According to MACE-MPA-0+D3(BJ) (machine-learned potential), AuInTe₂ (I4̄2m) has a volume of 33 Å³/atom.
According to HSE06, Pb₃Se₅Sn₂ (Immm) has a volume of 29 Å³/atom.
According to PET-OMat-S (machine-learned potential), Au₄Sc (I4/m) has a volume of 18 Å³/atom.
At the HSE06 level, Br₃Cl₃LiRbSn (P1) shows a volume of 33 Å³/atom.
According to BLYP, Pb₅SSeTe₃ (Imm2) has a volume of 36 Å³/atom.
According to HSE06, BeAg2SnS4 (I-4) has a volume of 21 Å³/atom.
At the r²SCAN level, CoFeNi₄ (Pm) shows a volume of 11 Å³/atom.
According to PBEsol, AgCuIn₂Te₄ (Pm) has a volume of 31 Å³/atom.
At the r²SCAN level, Ba₂O₆ScSn (P4/mmm) shows a volume of 14 Å³/atom.
According to r²SCAN, AuTaS3 (Cmcm) has a volume of 19 Å³/atom.
According to PBEsol, CaCu₂O₂ (I4₁/amd) has a volume of 13 Å³/atom.
According to PET-OMAD-S (machine-learned potential), Al₂Au₅Zn₂ (C2/m) has a volume of 16 Å³/atom.
At the PBEsol level, CoW (P6₃/mmc) shows a volume of 13 Å³/atom.
At the r2SCAN+D3(BJ) level, BiSb₃Se₈ (P1) shows a volume of 29 Å³/atom.
According to r²SCAN, Au3Sn2 (Fdd2) has a volume of 21 Å³/atom.
At the SevenNet-l3i5 (machine-learned potential) level, B₂FeLaPt (F222) shows a volume of 15 Å³/atom.